| crystal | functional | remark | result |
|---|---|---|---|
| reaction Mo((CH3)3CN)2(N(CH3)2)2* + O* → Mo((CH3)3CN)2(CH3NCH2)(N(CH3)2)* + OH* on Mo(321) | harmonic transition-state theory on RPBE//rev-vdW-DF2 | only an estimate, as no saddle converged | log10 of the site-normalized forward rate constant in s⁻¹ at unit coverages, 200 °C -2.7; log10 of the site-normalized forward rate constant in s⁻¹ at unit coverages, 300 °C -0.1; log10 of the site-normalized forward rate constant in s⁻¹ at unit coverages, 400 °C 1.7; log10 of the reverse rate coefficient in s⁻¹ per surface site at 300 °C, for unit coverages of the reacting species -3.3 |
| the reaction cyclo[CH(CH3)CH2CH2CH2CH2]* → cyclo[C(CH3)CH2CH2CH2CH2]* + H* on Ru(0001) | harmonic transition-state theory on optB88-vdW//rev-vdW-DF2 | the same calculation in rev-vdW-DF2 missed its lab check on barriers | log10(kf/s⁻¹) at 200 °C 4.0; log10(kf/s⁻¹) at 300 °C 5.5; log10(kf/s⁻¹) at 400 °C 6.5; log10 of the reverse rate coefficient in s⁻¹ per surface site at 300 °C, for unit coverages of the reacting species 6.6; log10 γ at 300 °C, γ = reaction probability per gas-surface collision -3.7 |